First-principles data

PBEsol at r²SCAN's lattice run on ferroelectric orthorhombic hafnium oxide, H(i)-Zr(Hf) pair, charge state +1, C1 symmetry finished: bond length H-O (at the defect) = 0.992 Å, distance H···O (to the nearest acceptor that the defect's H faces) = 1.921 Å